{"compound": "zirconium monosilicide", "space_group": "Cmmm", "method": "PBE", "volumetric mass density [g cm⁻³]": 5.433, "average nearest-neighbour interatomic distance [Å]": 2.743, "a [Å]": 3.927, "b [Å]": 4.847, "lattice parameter c [Å]": 3.831, "mean bond length between the Zr site and its 12 nearest neighbours [Å]": 2.984, "experiment": "ZrSi (B27, Pnma): density 5.69 g/cm³ (calculated from X-ray cell)"}
{"compound": "silver gallate", "space_group": "I-42d", "method": "r²SCAN", "volumetric mass density [g cm⁻³]": 6.395, "average nearest-neighbour interatomic distance [Å]": 1.983, "a [Å]": 5.119, "lattice parameter c [Å]": 8.308, "mean bond length between the O site and its 4 nearest neighbours [Å]": 2.116}